First-principles data

H-terminated Ge(110) (one H per surface Ge atom), etch step (*Ge)(*GeH)GeF2 → the surface without it + GeF2(g) (GeF2 leaving; once the site has reacted with 1 HF), in-plane cell area of 1.36 nm²
functional: r2SCAN+rVV10
Ge-Ge distance at the transition state (a bond that the reaction breaks, shorter of two): 2.83 Å
Ge-Ge distance at the transition state (a bond that the reaction breaks, longer of two): 2.90 Å